[r2SCAN+rVV10, from the Fermi surface] La2H5 (I41/amd): ⟨ħω_p⟩ = 2.40 eV
[HSE] ZnInGaTe₄ (#82): calculated minimum direct band gap = 1.87 eV